Computed values

Task: estimate the DFT (r2SCAN) result for bromine at the phosphorus position (Br_P) in InAl₃P₄ (P-43m, #215) (an ordered alloy).
Answer: QTAIM charge of the Br atom with the defect in the +2 charge state -0.82 e and QTAIM charge of the Br atom with the defect in the 0 charge state -0.88 e